{"compound": "Si₂Ti", "space_group": "Fddd, No. 70", "system": "oxygen in an interstitial position (Oᵢ), with a the shortest axis and c the longest", "method": "r²SCAN", "remark": "not checked against measurements", "formation energy relative to that of O's most stable site (extreme Ti-rich limit, where a native defect costs no energy) [eV]": 0.31, "formation energy relative to that of O's most stable site (extreme Si-rich limit, where a native defect costs no energy) [eV]": 1.08, "formation energy relative to that of O's most stable site (chemical potentials midway between their two extremes) [eV]": 0.00}
{"compound": "an isolated pair of neutral Ga and As atoms", "system": "lowest electronic state found, relative to the separate atoms", "method": "scalar-relativistic r²SCAN", "remark": "not checked against measurements", "interaction energy (0.6 Å apart) [eV]": 899.2, "interaction energy (0.7 Å apart) [eV]": 528.2, "interaction energy (0.8 Å apart) [eV]": 297.7, "interaction energy (0.9 Å apart) [eV]": 171.5, "interaction energy (1 Å apart) [eV]": 102.6, "interaction energy (1.1 Å apart) [eV]": 63.25}